DFT results

Q: What does DFT-LDA give for BaPd2GaSb (#129)?
A: The DOS within ~0.2 eV of EF is 0.616 states/eV per atom.